At the ωB97M-V/SMD//B3LYP-D4 level, the third transition state in the aqueous oxidation of the Si-P bond of SiH2(OH)-PH2 (a cluster model of phosphorus-doped silicon) by H2SO5 (3 further explicit waters, etchant at 1 mol/L, its parts already together, multistep oxidation; at this point: Si-O forms and H transfer) shows a Si-P WBO (bond to leaving group) of 0.77, an IAO partial charge of the central Si of 1.04 e, an IAO charge q(P) of the leaving atom of 0.92 e and a Wiberg bond order (WBO) of the forming silicon–oxygen bond of 0.31.

According to ωB97M-V/SMD//B3LYP-D4, the first intermediate in the aqueous cleavage of the Si-P bond of SiH2(OH)-PH2 (a cluster model of phosphorus-doped silicon) by HF with H3O⁺ (3 further explicit waters, etchant at 1 mol/L, its parts already together, associative path; at this point: adduct) has a Si-P WBO (bond to leaving group) of 0.94, an IAO partial charge of the central Si of 1.06 e, an IAO charge q(P) of the leaving atom of -0.16 e and a Si-F Wiberg bond order (new bond) of 0.51.

According to ωB97M-V/SMD//B3LYP-D4, the third intermediate in the aqueous cleavage of the Si-P bond of SiF3-PH2 (a cluster model of phosphorus-doped silicon) by water (3 further explicit waters, in pure water, associative path; at this point: adduct) has a Si-P WBO (bond to leaving group) of 0.65, an IAO partial charge of the central Si of 1.86 e, an IAO charge q(P) of the leaving atom of 0.33 e and a Si-O Wiberg bond order (new bond) of 0.76.